Simulation summary

When the (311) surface of fluorite-type radium fluoride (9.5 Å thin film) is calculated with HISS, the computed E_gap is 6.98 eV.

We ran mBEEF on the (11-20) surface of LaAgSeTe (space group R-3m) (11.8 Å thin film) (remark: doubtful: it includes the strain energy of another functional's geometry) and found that its surface energy σ is 0.37 J/m^2.